Task: estimate the DFT-PBE result for Ti2LaNaO6 in P4/mmm, tetragonal (+2% equibiaxial strain in (110)).
Answer: energy difference ΔE with respect to the unstrained lattice 9.262 meV atom⁻¹ and average in-plane normal stress (+ tensile, − compressive) 6.316 GPa

Q: What does DFT-PBEsol give for Ti2CO2 in I-4m2, tetragonal (P = 9 GPa)?
A: The ΔV/V0 is -11.04 %.